Calculated properties

* SnGeSb4Se4Te4 (Cm): SevenNet-l3i5 (machine-learned potential) (remark: doubtful: it includes the strain energy of another functional's geometry) enthalpy of formation -0.18 eV/atom
* ordered W0.25Mo0.75(010) surface (Cmmm), 6.7 Å film: GGA-PBE (remark: doubtful) average DOS within approximately ±0.2 eV of the Fermi level 1.144 states/eV per atom
* chalcopyrite ZnSnP2(110) surface (I-42d), 7.9 Å film: GGA-PBE computed bandgap 0.70 eV; vs experiment: bulk ZnSnP2 (I-42d): band gap 1.66 eV (298 K, direct)
* PbSnO2 (P4/nmm), freestanding sheet, 3 layers: revPBE+D3(BJ) (remark: doubtful) ionization potential (IP) 3.46 eV
* Pt3Se4S2 (R3), freestanding sheet, 1 layer: PET-OMat-S (machine-learned potential) (remark: doubtful: it includes the strain energy of another functional's geometry) enthalpy of formation -0.38 eV/atom
* La3Sn(111) surface (Pm-3m), 5.8 Å film: GGA-PBE computed bandgap 0.00 eV
* W2Mo(100) surface (Cmmm), 9.0 Å film: PW91 (remark: doubtful: it includes the strain energy of another functional's geometry) surface formation energy 3.06 J/m2
* Ti3Cr2N5 (C2/m), (100) surface, 4.3 Å film: GGA-PBEsol work function Φ 3.82 eV